Computed values

[r2SCAN+U] orthorhombic MgFeGaO4 (Imma): bulk modulus K = 179 GPa
[r2SCAN+rVV10] triclinic C17H18O3 (P-1): bulk modulus K = 14 GPa
[DFT-r2SCAN] hexagonal Ta5Si3N (P6_3/mcm): bulk modulus K = 241 GPa
[DFT-r2SCAN] Ir2Ga3 (P-3m1): bulk modulus K = 188 GPa
[r2SCAN+U] CaTi2O4-type iron chromite: bulk modulus K = 210 GPa [experiment: FeCr2O4 (Fd-3m): bulk modulus = 203.7 GPa (298 K, adiabatic)]
[DFT-r2SCAN] orthorhombic Cr8P5 (Amm2): bulk modulus K = 86 GPa
[DFT-r2SCAN] Eu4Mg3H14 (P-62m): bulk modulus K = 46 GPa
[DFT-r2SCAN] hexagonal Sr2Au6Ge3 (P-62m): bulk modulus K = 74 GPa
[DFT-r2SCAN] tetragonal VNi6Ge (P4/mmm): bulk modulus K = 224 GPa
[DFT-r2SCAN] hexagonal Mg6ZnIn2 (P-62m): bulk modulus K = 47 GPa
[DFT-r2SCAN] hexagonal Y2NiP2 (P6_3/mmc): bulk modulus K = 114 GPa
[DFT-r2SCAN] tetragonal MnPd2Zn (I4/mmm): bulk modulus K = 151 GPa
[DFT-r2SCAN] LaNi4Pt (Cmmm): bulk modulus K = 158 GPa
[DFT-r2SCAN] tetragonal Ca2Pt7AlP3 (I-4m2): bulk modulus K = 167 GPa
[DFT-r2SCAN] orthorhombic Na2AuAs (Cmcm): bulk modulus K = 34 GPa
[DFT-r2SCAN] BiPtGaO6 (P-31c): bulk modulus K = 151 GPa
[r2SCAN+rVV10] tetragonal RbBa4P3O (I4/mcm): bulk modulus K = 35 GPa
[r2SCAN+U] trigonal MgCoSnF6 (P312): bulk modulus K = 76 GPa
[r2SCAN+U] monoclinic Fe3TeO8 (P2): bulk modulus K = 192 GPa
[DFT-r2SCAN] SrCa3Rh (P-1): bulk modulus K = 21 GPa
[DFT-r2SCAN] cubic ScRh3C (Pm-3m): bulk modulus K = 232 GPa
[DFT-r2SCAN] hexagonal Sc2Zn6Si3 (P-62m): bulk modulus K = 97 GPa
[DFT-r2SCAN] cubic Sc3ZrN3 (I-43m): bulk modulus K = 165 GPa
[DFT-r2SCAN] TbRhZn (Pnma): bulk modulus K = 110 GPa
[DFT-r2SCAN] Y2Zr2N3 (C2/m): bulk modulus K = 159 GPa
[DFT-r2SCAN] triclinic LiAlMo2O8 (lithium aluminum molybdate) (P-1): bulk modulus K = 71 GPa
[r2SCAN+rVV10] monoclinic LaGaSe3 (C2/m): bulk modulus K = 55 GPa
[DFT-r2SCAN] orthorhombic LaIrPtIn5 (Imm2): bulk modulus K = 91 GPa
[r2SCAN+rVV10] cubic Rb2PtCl6 (rubidium hexachloroplatinate) (Fm-3m): bulk modulus K = 19 GPa
[r2SCAN+rVV10] monoclinic BaAgBiS3 (P2_1/m): bulk modulus K = 49 GPa
[r2SCAN+rVV10] monoclinic Ba2VSe5 (Cm): bulk modulus K = 35 GPa
[r2SCAN+rVV10] monoclinic Cs7Fe4S8 (Cc): bulk modulus K = 22 GPa